Simulation summary

Within PET-OMAD-S (machine-learned potential), hexagonal NiRu₇ (P6̄m2) (-0.5% (101̄0) biaxial strain) is found to have an energy relative to the unstrained cell of 1.263 meV/atom and a mean in-plane stress, positive in tension of -3.128 GPa. Experimentally, SnO2 (P42/mnm) has a band gap of 3.6 eV (tetragonal). rutile tin dioxide was studied in DD-PBE0, where its calculated band gap equals 3.18 eV. cubic nitrogen (N) (Pa3̄) was studied in r²SCAN, where its median energy of the optical transitions equals 12.15 eV. tetragonal ordered Ta₀.₅Nb₀.₅Al₃ (P4/mmm) was studied in PBEsol, where its density of states within about 0.4 eV of the Fermi level equals 0.172 states/eV per atom. orthorhombic Lu₂N₃OTa (Immm) was studied in HSE06, where its calculated smallest direct gap equals 1.212 eV and its hole mass (harmonic mean over directions) equals 0.281 m_e. tetragonal AuCs₅O₂Te (P4/mmm) (uniaxial strain ε = +0.75% along [001]) was studied in PBEsol, where its volume equals 37.8 Å³/atom. tetragonal Hf₂Sn (I4/mmm) was studied in WC (remark: doubtful: the average over energy may be far from the value at the Fermi level itself, and can even change the other way), where its density of states within about 0.2 eV of the Fermi level equals 0.508 states/eV per atom. orthorhombic molybdenum diphosphide (MoP₂) (Cmc2₁) (pressure: 9 GPa) was studied in r²SCAN, where its density of states within about 0.2 eV of the Fermi level equals 0.150 states/eV per atom.